At the r²SCAN level, the (210) facet of hafnium tantalum nitride (HfTaN) (space group P4/nmm, No. 129) shows a surface energy per unit area of 2.4 J/m^2. At the r2SCAN+rVV10 level, Ga5P3Te3 (space group Pc) shows an atomic volume of 24 A^3/atom. At the r2SCAN+rVV10 level, barium gallium oxide (Ba$_{12}$Ga$_3$O$_4$) (space group Im$\bar{3}$, No. 204) shows an atomic volume of 33 A^3/atom. At the r²SCAN level, the (112) facet of vanadium boride (V$_3$B$_4$) (space group Immm, No. 71) shows a surface energy per unit area of 3.0 J/m^2. At the r2SCAN+rVV10 level, magnesium cadmium zinc selenide (Mg$_2$CdZn$_2$Se$_5$) (space group I$\bar{4}$m2, No. 119) shows a ρ of 4.56 g cm⁻³, a formation energy with respect to competing phases of 24 meV per atom and a cohesive energy per atom of 3.23 eV per atom. According to r²SCAN, barium beryllium iridium oxide (Ba$_5$BeIr$_4$O$_{18}$) (space group P1, No. 1) has a ρ of 6.78 g cm⁻³ and a cohesive energy per atom of 5.12 eV per atom. According to r²SCAN, lithium yttrium iodide (LiYI$_4$) (space group P2/m, No. 10) has an enthalpy of formation of -1.5 eV per atom. According to r²SCAN, Li2BaPt3 (space group P6/mmm) has a ρ of 11.33 g cm⁻³, a formation energy with respect to competing phases of -37 meV per atom, a cohesive energy per atom of 4.48 eV per atom and a D(E$_F$) of 0.23 per eV per atom. According to r²SCAN, the (10$\bar{1}$0) facet of scandium aluminum nitride (Sc$_9$Al$_3$N$_2$) (space group P$\bar{3}$m1, No. 164) has a surface energy per unit area of 1.5 J/m^2. According to BEEF-vdW, on RPBE's structures, the (111) surface of FeB (space group Cmcm) has an O adsorption energy (BEEF-vdW) of -0.55 eV. According to r²SCAN, Nd2MnN3 (space group Immm) has an enthalpy of formation of -1.3 eV per atom. According to HSE06, hafnium aluminum carbide (Hf$_2$Al$_4$C$_5$) (space group R$\bar{3}$m, No. 166) has a calculated bandgap of 0.0 eV. At the r²SCAN level, Pd3CuGa4 (space group R3) shows an enthalpy of formation of -0.5 eV per atom. According to r2SCAN+rVV10, tetragonal TlInTe2 (space group I4/mcm) has a ρ of 7.27 g cm⁻³, a formation energy with respect to competing phases of -78 meV per atom and a cohesive energy per atom of 2.98 eV per atom. According to two-component LDA, iron oxide (Fe$_{11}$O$_{12}$) (space group P$\bar{1}$, No. 2) has a positron bulk lifetime τ$_b$ of 167 ps. According to r²SCAN, intermetallic Sc$_6$CoNi$_2$ (space group Immm, No. 71) has a K$_0$ of 78 GPa. According to r2SCANh, ZrPt$_7$Sr$_8$Te$_8$O$_{48}$ (space group P312, No. 149) has a calculated E$_{gap}$ with SO coupling of 3.61 eV, a ρ of 6.42 g cm⁻³ and a formation energy with respect to competing phases of 1 meV per atom. At the r²SCAN level, the (210) surface of LiY2Si2 (space group P4/mbm) shows an E$_{vac}$ − E$_F$ of 3.7 eV. At the r²SCAN level, the (001) surface of Sc4ZrN5 (space group I4/m) shows a surface energy per unit area of 1.4 J/m^2. At the r2SCAN+U level, Sr2Fe2OSe2F2 (space group I4/mmm) shows a magnetic moment per atom of 0.0 μB/atom. According to r2SCAN+rVV10, InSn2I5 (space group I4/mcm) has a shear modulus of elasticity of 10 GPa and a Young's modulus E of 24 GPa. At the r2SCAN+rVV10 level, the (110) surface of Ba2BiInS5 (space group Cmc21) shows a surface energy per unit area of 0.7 J/m^2. According to r²SCAN, the (01$\bar{1}$3) facet of hafnium nitride (Hf$_2$N) (space group P$\bar{3}$m1, No. 164) has an E$_{vac}$ − E$_F$ of 3.6 eV. At the a hydrogen-like model (on r2SCAN's band mass) level, interstitial Ag in wurtzite CdSe (space group P63mc) (remark: a hydrogen-like estimate) shows a donor level below the CBM of 0.02 eV and an ionisation energy of the defect's deepest level with respect to the closer band edge of 0.02 eV.